Simulation summary

## La2O3 in P-3m1
r2SCAN+D4 results
lowest optical phonon at the zone centre (negative if imaginary): 103.6 cm⁻¹

## Ge3Hf3N8 in P-6
PET-OMat-S (machine-learned potential) results
lowest optical phonon at the zone centre (negative if imaginary): -134.2 cm⁻¹